First-principles data

crystal & space group & method & calculated Eg^dir [eV] \\
\hline
cesium tellurium chloride (Cs2TeCl6) & Fm-3m, cubic & HSE06@PBE & 3.524 \\